[GGA-PBEsol] BaRb2Se4Th (P2/m) (remark: without LO-TO splitting): highest-frequency Γ mode without LO–TO splitting = 165 cm^-1